Calculated properties

Task: estimate the PBEsol on HSE06 geometries result for the calcium-calcium pair (Ca_Al–Ca_Al) in α-aluminium oxide (charge -1, spin 1/2, about C1 symmetry, nucleus: Al with 6 O at 1.82 to 1.97 Å, 1.92 Å from the atom with the most spin) (remark: the isotropic part lacks core polarization).
Answer: ²⁷Al isotropic hyperfine coupling constant -14.3 MHz and ²⁷Al anisotropic hyperfine constant b (A∥ = a + 2b) 0.65 MHz

Task: estimate the HSE06 result for the germanium-carbon pair (Ge_Al–C_N) in wurtzite aluminium nitride (charge +1, spin 1/2, about Cs symmetry, nucleus: Al with 3 N at 1.87 to 1.91 Å and 1 C at 1.97 Å, 1.97 Å from the atom with the most spin, mean of 2 alike) (remark: the isotropic part lacks core polarization).
Answer: ²⁷Al isotropic hyperfine coupling constant -17.0 MHz and ²⁷Al anisotropic hyperfine constant b (A∥ = a + 2b) 3.73 MHz